Computed values

gaseous C2F5I, name: pentafluoroiodoethane | binary-encounter-Bethe (BEB) theory on G0W0 levels//ωB97X-D3(BJ) (remark: not checked against measurements) | electron-impact ionization rate coefficient (Maxwellian electrons, kT = 2 eV) 2.1e-16 m³/s | electron-impact ionization rate coefficient (Maxwellian electrons, kT = 3 eV) 1.9e-15 m³/s | electron-impact ionization rate coefficient (Maxwellian electrons, kT = 5 eV) 1.3e-14 m³/s | electron-impact ionization rate coefficient (Maxwellian electrons, kT = 10 eV) 7.4e-14 m³/s
gaseous Ga(OH)(Me-amd)2, name: bis(N,N'-dimethylacetamidinato)(hydroxo)gallium | binary-encounter-Bethe (BEB) theory on Hartree-Fock orbitals with an ωB97M-V threshold (remark: not checked against measurements) | electron-impact ionization rate coefficient (Maxwellian electrons, kT = 2 eV) 1.3e-15 m³/s | electron-impact ionization rate coefficient (Maxwellian electrons, kT = 3 eV) 7.7e-15 m³/s | electron-impact ionization rate coefficient (Maxwellian electrons, kT = 5 eV) 4.3e-14 m³/s | electron-impact ionization rate coefficient (Maxwellian electrons, kT = 10 eV) 2.2e-13 m³/s
gaseous CoH, name: cobalt monohydride | binary-encounter-Bethe (BEB) theory on Hartree-Fock orbitals with an ωB97M-V threshold (remark: not checked against measurements; Hartree-Fock's electronic state differs from DFT's, so it's rougher) | electron-impact ionization rate coefficient (Maxwellian electrons, kT = 2 eV) 5.5e-16 m³/s | electron-impact ionization rate coefficient (Maxwellian electrons, kT = 3 eV) 2.8e-15 m³/s | electron-impact ionization rate coefficient (Maxwellian electrons, kT = 5 eV) 1.2e-14 m³/s | electron-impact ionization rate coefficient (Maxwellian electrons, kT = 10 eV) 4.4e-14 m³/s
gaseous Ti(OH)3, name: trihydroxotitanium | binary-encounter-Bethe (BEB) theory on G0W0 levels//ωB97X-D3(BJ) (remark: not checked against measurements) | electron-impact ionization rate coefficient (Maxwellian electrons, kT = 2 eV) 2.8e-16 m³/s | electron-impact ionization rate coefficient (Maxwellian electrons, kT = 3 eV) 2.1e-15 m³/s | electron-impact ionization rate coefficient (Maxwellian electrons, kT = 5 eV) 1.3e-14 m³/s | electron-impact ionization rate coefficient (Maxwellian electrons, kT = 10 eV) 6.7e-14 m³/s
gaseous GaCl2(iPr-amd), name: dichloro(N,N'-diisopropylacetamidinato)gallium | binary-encounter-Bethe (BEB) theory on G0W0 levels//ωB97X-D3(BJ) (remark: not checked against measurements) | electron-impact ionization rate coefficient (Maxwellian electrons, kT = 2 eV) 7.6e-16 m³/s | electron-impact ionization rate coefficient (Maxwellian electrons, kT = 3 eV) 6.5e-15 m³/s | electron-impact ionization rate coefficient (Maxwellian electrons, kT = 5 eV) 4.5e-14 m³/s | electron-impact ionization rate coefficient (Maxwellian electrons, kT = 10 eV) 2.4e-13 m³/s
gaseous AlMe2(CH2Ph), name: (benzyl)dimethylaluminium | binary-encounter-Bethe (BEB) theory on G0W0 levels//ωB97X-D3(BJ) (remark: not checked against measurements) | electron-impact ionization rate coefficient (Maxwellian electrons, kT = 2 eV) 9.9e-16 m³/s | electron-impact ionization rate coefficient (Maxwellian electrons, kT = 3 eV) 7e-15 m³/s | electron-impact ionization rate coefficient (Maxwellian electrons, kT = 5 eV) 4.1e-14 m³/s | electron-impact ionization rate coefficient (Maxwellian electrons, kT = 10 eV) 2e-13 m³/s
gaseous ClCN, name: cyanogen chloride | binary-encounter-Bethe (BEB) theory on G0W0 levels//ωB97X-D3(BJ) (remark: not checked against measurements) | electron-impact ionization rate coefficient (Maxwellian electrons, kT = 2 eV) 5.5e-17 m³/s | electron-impact ionization rate coefficient (Maxwellian electrons, kT = 3 eV) 6.7e-16 m³/s | electron-impact ionization rate coefficient (Maxwellian electrons, kT = 5 eV) 5.8e-15 m³/s | electron-impact ionization rate coefficient (Maxwellian electrons, kT = 10 eV) 3.6e-14 m³/s
gaseous WO2(NMe2), name: (dimethylamido)dioxotungsten | binary-encounter-Bethe (BEB) theory on G0W0 levels//ωB97X-D3(BJ) (remark: not checked against measurements) | electron-impact ionization rate coefficient (Maxwellian electrons, kT = 2 eV) 3.6e-16 m³/s | electron-impact ionization rate coefficient (Maxwellian electrons, kT = 3 eV) 3e-15 m³/s | electron-impact ionization rate coefficient (Maxwellian electrons, kT = 5 eV) 2e-14 m³/s | electron-impact ionization rate coefficient (Maxwellian electrons, kT = 10 eV) 1.1e-13 m³/s
gaseous GeF4(PH3), name: tetrafluoro(phosphine)germanium | binary-encounter-Bethe (BEB) theory on G0W0 levels//ωB97X-D3(BJ) (remark: not checked against measurements) | electron-impact ionization rate coefficient (Maxwellian electrons, kT = 2 eV) 6e-17 m³/s | electron-impact ionization rate coefficient (Maxwellian electrons, kT = 3 eV) 8e-16 m³/s | electron-impact ionization rate coefficient (Maxwellian electrons, kT = 5 eV) 7.9e-15 m³/s | electron-impact ionization rate coefficient (Maxwellian electrons, kT = 10 eV) 5.6e-14 m³/s
gaseous Si(OH)3(OMe), name: trihydroxy(methoxy)silane | binary-encounter-Bethe (BEB) theory on G0W0 levels//ωB97X-D3(BJ) (remark: not checked against measurements) | electron-impact ionization rate coefficient (Maxwellian electrons, kT = 2 eV) 1.3e-16 m³/s | electron-impact ionization rate coefficient (Maxwellian electrons, kT = 3 eV) 1.4e-15 m³/s | electron-impact ionization rate coefficient (Maxwellian electrons, kT = 5 eV) 1.2e-14 m³/s | electron-impact ionization rate coefficient (Maxwellian electrons, kT = 10 eV) 7.3e-14 m³/s
gaseous Ti(OMe)4, name: tetramethoxotitanium | binary-encounter-Bethe (BEB) theory on G0W0 levels//ωB97X-D3(BJ) (remark: not checked against measurements) | electron-impact ionization rate coefficient (Maxwellian electrons, kT = 2 eV) 4.7e-16 m³/s | electron-impact ionization rate coefficient (Maxwellian electrons, kT = 3 eV) 4e-15 m³/s | electron-impact ionization rate coefficient (Maxwellian electrons, kT = 5 eV) 2.8e-14 m³/s | electron-impact ionization rate coefficient (Maxwellian electrons, kT = 10 eV) 1.5e-13 m³/s
gaseous RhH(OAc)2, name: bis(acetato)hydridorhodium | binary-encounter-Bethe (BEB) theory on G0W0 levels//ωB97X-D3(BJ) (remark: not checked against measurements) | electron-impact ionization rate coefficient (Maxwellian electrons, kT = 2 eV) 4.5e-16 m³/s | electron-impact ionization rate coefficient (Maxwellian electrons, kT = 3 eV) 3.8e-15 m³/s | electron-impact ionization rate coefficient (Maxwellian electrons, kT = 5 eV) 2.6e-14 m³/s | electron-impact ionization rate coefficient (Maxwellian electrons, kT = 10 eV) 1.4e-13 m³/s
gaseous SiF4(NMe3), name: tetrafluoro(trimethylamine)silicon | binary-encounter-Bethe (BEB) theory on G0W0 levels//ωB97X-D3(BJ) (remark: not checked against measurements) | electron-impact ionization rate coefficient (Maxwellian electrons, kT = 2 eV) 8.6e-17 m³/s | electron-impact ionization rate coefficient (Maxwellian electrons, kT = 3 eV) 1.2e-15 m³/s | electron-impact ionization rate coefficient (Maxwellian electrons, kT = 5 eV) 1.2e-14 m³/s | electron-impact ionization rate coefficient (Maxwellian electrons, kT = 10 eV) 8.4e-14 m³/s
gaseous SiMe2Br2, name: dibromodimethylsilane | binary-encounter-Bethe (BEB) theory on G0W0 levels//ωB97X-D3(BJ) (remark: not checked against measurements) | electron-impact ionization rate coefficient (Maxwellian electrons, kT = 2 eV) 4.5e-16 m³/s | electron-impact ionization rate coefficient (Maxwellian electrons, kT = 3 eV) 4e-15 m³/s | electron-impact ionization rate coefficient (Maxwellian electrons, kT = 5 eV) 2.7e-14 m³/s | electron-impact ionization rate coefficient (Maxwellian electrons, kT = 10 eV) 1.4e-13 m³/s
gaseous ScI2(OH), name: hydroxodiiodoscandium | binary-encounter-Bethe (BEB) theory on G0W0 levels//ωB97X-D3(BJ) (remark: not checked against measurements) | electron-impact ionization rate coefficient (Maxwellian electrons, kT = 2 eV) 9.4e-16 m³/s | electron-impact ionization rate coefficient (Maxwellian electrons, kT = 3 eV) 6.7e-15 m³/s | electron-impact ionization rate coefficient (Maxwellian electrons, kT = 5 eV) 3.6e-14 m³/s | electron-impact ionization rate coefficient (Maxwellian electrons, kT = 10 eV) 1.5e-13 m³/s
gaseous Ir(EtCp)(C2H4), name: (ethylcyclopentadienyl)(ethylene)iridium | binary-encounter-Bethe (BEB) theory on G0W0 levels//ωB97X-D3(BJ) (remark: not checked against measurements) | electron-impact ionization rate coefficient (Maxwellian electrons, kT = 2 eV) 2.2e-15 m³/s | electron-impact ionization rate coefficient (Maxwellian electrons, kT = 3 eV) 1.2e-14 m³/s | electron-impact ionization rate coefficient (Maxwellian electrons, kT = 5 eV) 6e-14 m³/s | electron-impact ionization rate coefficient (Maxwellian electrons, kT = 10 eV) 2.6e-13 m³/s
gaseous VEt4, name: tetraethylvanadium | binary-encounter-Bethe (BEB) theory on G0W0 levels//ωB97X-D3(BJ) (remark: not checked against measurements) | electron-impact ionization rate coefficient (Maxwellian electrons, kT = 2 eV) 1e-15 m³/s | electron-impact ionization rate coefficient (Maxwellian electrons, kT = 3 eV) 7.2e-15 m³/s | electron-impact ionization rate coefficient (Maxwellian electrons, kT = 5 eV) 4.4e-14 m³/s | electron-impact ionization rate coefficient (Maxwellian electrons, kT = 10 eV) 2.2e-13 m³/s
gaseous HfCl(NH2)2, name: diamidochlorohafnium | binary-encounter-Bethe (BEB) theory on G0W0 levels//ωB97X-D3(BJ) (remark: not checked against measurements) | electron-impact ionization rate coefficient (Maxwellian electrons, kT = 2 eV) 1.1e-15 m³/s | electron-impact ionization rate coefficient (Maxwellian electrons, kT = 3 eV) 5.8e-15 m³/s | electron-impact ionization rate coefficient (Maxwellian electrons, kT = 5 eV) 2.8e-14 m³/s | electron-impact ionization rate coefficient (Maxwellian electrons, kT = 10 eV) 1.2e-13 m³/s
gaseous MoOCl(OMe), name: chloro(methoxo)oxomolybdenum | binary-encounter-Bethe (BEB) theory on G0W0 levels//ωB97X-D3(BJ) (remark: not checked against measurements) | electron-impact ionization rate coefficient (Maxwellian electrons, kT = 2 eV) 3.5e-16 m³/s | electron-impact ionization rate coefficient (Maxwellian electrons, kT = 3 eV) 2.9e-15 m³/s | electron-impact ionization rate coefficient (Maxwellian electrons, kT = 5 eV) 1.9e-14 m³/s | electron-impact ionization rate coefficient (Maxwellian electrons, kT = 10 eV) 9.9e-14 m³/s
gaseous OsH2, name: osmium dihydride | binary-encounter-Bethe (BEB) theory on G0W0 levels//ωB97X-D3(BJ) (remark: not checked against measurements) | electron-impact ionization rate coefficient (Maxwellian electrons, kT = 2 eV) 7.5e-16 m³/s | electron-impact ionization rate coefficient (Maxwellian electrons, kT = 3 eV) 4.4e-15 m³/s | electron-impact ionization rate coefficient (Maxwellian electrons, kT = 5 eV) 2.1e-14 m³/s | electron-impact ionization rate coefficient (Maxwellian electrons, kT = 10 eV) 8.3e-14 m³/s
gaseous CHFBr, name: bromofluoromethyl radical | binary-encounter-Bethe (BEB) theory on G0W0 levels//ωB97X-D3(BJ) (remark: not checked against measurements) | electron-impact ionization rate coefficient (Maxwellian electrons, kT = 2 eV) 1.8e-16 m³/s | electron-impact ionization rate coefficient (Maxwellian electrons, kT = 3 eV) 1.4e-15 m³/s | electron-impact ionization rate coefficient (Maxwellian electrons, kT = 5 eV) 9.4e-15 m³/s | electron-impact ionization rate coefficient (Maxwellian electrons, kT = 10 eV) 4.9e-14 m³/s
gaseous CFBr2I, name: dibromofluoroiodomethane | binary-encounter-Bethe (BEB) theory on G0W0 levels//ωB97X-D3(BJ) (remark: not checked against measurements) | electron-impact ionization rate coefficient (Maxwellian electrons, kT = 2 eV) 5.4e-16 m³/s | electron-impact ionization rate coefficient (Maxwellian electrons, kT = 3 eV) 4.3e-15 m³/s | electron-impact ionization rate coefficient (Maxwellian electrons, kT = 5 eV) 2.6e-14 m³/s | electron-impact ionization rate coefficient (Maxwellian electrons, kT = 10 eV) 1.3e-13 m³/s
gaseous SiCl2(NHtBu), name: (tert-butylamido)dichlorosilicon | binary-encounter-Bethe (BEB) theory on G0W0 levels//ωB97X-D3(BJ) (remark: not checked against measurements) | electron-impact ionization rate coefficient (Maxwellian electrons, kT = 2 eV) 5.7e-16 m³/s | electron-impact ionization rate coefficient (Maxwellian electrons, kT = 3 eV) 4.6e-15 m³/s | electron-impact ionization rate coefficient (Maxwellian electrons, kT = 5 eV) 3.1e-14 m³/s | electron-impact ionization rate coefficient (Maxwellian electrons, kT = 10 eV) 1.7e-13 m³/s
gaseous AlMe2(OMe), name: methoxodimethylaluminium | binary-encounter-Bethe (BEB) theory on G0W0 levels//ωB97X-D3(BJ) (remark: not checked against measurements) | electron-impact ionization rate coefficient (Maxwellian electrons, kT = 2 eV) 2.8e-16 m³/s | electron-impact ionization rate coefficient (Maxwellian electrons, kT = 3 eV) 2.6e-15 m³/s | electron-impact ionization rate coefficient (Maxwellian electrons, kT = 5 eV) 1.8e-14 m³/s | electron-impact ionization rate coefficient (Maxwellian electrons, kT = 10 eV) 9.8e-14 m³/s
gaseous AlCl(NHMe), name: chloro(methylamido)aluminium | binary-encounter-Bethe (BEB) theory on G0W0 levels//ωB97X-D3(BJ) (remark: not checked against measurements) | electron-impact ionization rate coefficient (Maxwellian electrons, kT = 2 eV) 4.9e-16 m³/s | electron-impact ionization rate coefficient (Maxwellian electrons, kT = 3 eV) 3.5e-15 m³/s | electron-impact ionization rate coefficient (Maxwellian electrons, kT = 5 eV) 2e-14 m³/s | electron-impact ionization rate coefficient (Maxwellian electrons, kT = 10 eV) 9.6e-14 m³/s
gaseous YCl2(NiPr2), name: dichloro(diisopropylamido)yttrium | binary-encounter-Bethe (BEB) theory on Hartree-Fock orbitals with an ωB97M-V threshold (remark: not checked against measurements) | electron-impact ionization rate coefficient (Maxwellian electrons, kT = 2 eV) 7.1e-16 m³/s | electron-impact ionization rate coefficient (Maxwellian electrons, kT = 3 eV) 5.4e-15 m³/s | electron-impact ionization rate coefficient (Maxwellian electrons, kT = 5 eV) 3.5e-14 m³/s | electron-impact ionization rate coefficient (Maxwellian electrons, kT = 10 eV) 1.9e-13 m³/s
gaseous YMe2, name: dimethylyttrium | binary-encounter-Bethe (BEB) theory on G0W0 levels//ωB97X-D3(BJ) (remark: not checked against measurements) | electron-impact ionization rate coefficient (Maxwellian electrons, kT = 2 eV) 2.2e-15 m³/s | electron-impact ionization rate coefficient (Maxwellian electrons, kT = 3 eV) 9.3e-15 m³/s | electron-impact ionization rate coefficient (Maxwellian electrons, kT = 5 eV) 3.6e-14 m³/s | electron-impact ionization rate coefficient (Maxwellian electrons, kT = 10 eV) 1.3e-13 m³/s
gaseous AlH(NHtBu), name: (tert-butylamido)hydridoaluminium | binary-encounter-Bethe (BEB) theory on G0W0 levels//ωB97X-D3(BJ) (remark: not checked against measurements) | electron-impact ionization rate coefficient (Maxwellian electrons, kT = 2 eV) 8e-16 m³/s | electron-impact ionization rate coefficient (Maxwellian electrons, kT = 3 eV) 5.1e-15 m³/s | electron-impact ionization rate coefficient (Maxwellian electrons, kT = 5 eV) 2.9e-14 m³/s | electron-impact ionization rate coefficient (Maxwellian electrons, kT = 10 eV) 1.4e-13 m³/s
gaseous GeH(OH)2, name: hydridodihydroxogermanium | binary-encounter-Bethe (BEB) theory on G0W0 levels//ωB97X-D3(BJ) (remark: not checked against measurements) | electron-impact ionization rate coefficient (Maxwellian electrons, kT = 2 eV) 2.1e-16 m³/s | electron-impact ionization rate coefficient (Maxwellian electrons, kT = 3 eV) 1.6e-15 m³/s | electron-impact ionization rate coefficient (Maxwellian electrons, kT = 5 eV) 1e-14 m³/s | electron-impact ionization rate coefficient (Maxwellian electrons, kT = 10 eV) 5.2e-14 m³/s
gaseous EtCp, name: ethylcyclopentadienyl radical | binary-encounter-Bethe (BEB) theory on G0W0 levels//ωB97X-D3(BJ) (remark: not checked against measurements) | electron-impact ionization rate coefficient (Maxwellian electrons, kT = 2 eV) 7.1e-16 m³/s | electron-impact ionization rate coefficient (Maxwellian electrons, kT = 3 eV) 4.6e-15 m³/s | electron-impact ionization rate coefficient (Maxwellian electrons, kT = 5 eV) 2.7e-14 m³/s | electron-impact ionization rate coefficient (Maxwellian electrons, kT = 10 eV) 1.3e-13 m³/s